Compound; Space group; Theory; Vibrational free energy (50 K) [meV/atom]; Vibrational free energy (100 K) [meV/atom]; Vibrational free energy (200 K) [meV/atom]; Vibrational free energy (298 K) [meV/atom]; Vibrational free energy (600 K) [meV/atom]; Vibrational free energy (1000 K) [meV/atom]
C4H8BNaO4; C2/c, no. 15; r²SCAN+rVV10; 207; 206; 200; 191; 143; 44
Pr2O3; Ia-3, no. 206; DFT (r2SCAN); 51; 49; 38; 17; -84; -276
BaZnSi; P63/mmc, no. 194; DFT (r2SCAN); 26; 21; -2; -37; -185; -442
inverse spinel NiFe2O4; Imma, no. 74; r²SCAN+U; 67; 67; 60; 45; -34; -195
MgAlON; Pca21, no. 29; DFT (r2SCAN); 87; 86; 82; 72; 11; -124
BaAlH5; Pna21, no. 33; DFT (r2SCAN); 143; 141; 134; 123; 66; -52
Zn2PdF6; P-31m, no. 162; DFT (r2SCAN); 47; 44; 32; 10; -96; -296
Ba3CaRhO6; R-3c, no. 167; DFT (r2SCAN); 49; 46; 34; 12; -95; -293